DFT results

With r2SCAN, we obtain for Mg2Ru4IrSi3 (R3m, rhombohedral) a shear modulus G of 115 GPa and an E-modulus of 295 GPa.
With PBE, we obtain for ScNiCuGa (F-43m, cubic) a shear modulus G of 33 GPa and an E-modulus of 92 GPa.
Calculations on tetragonal LiBO2 with r2SCAN+rVV10 yield a shear modulus G of 121 GPa and an E-modulus of 294 GPa.
With r2SCAN+U, we obtain for Ce3AcTe2F8 (Pmc21) a shear modulus G of 40 GPa and an E-modulus of 104 GPa.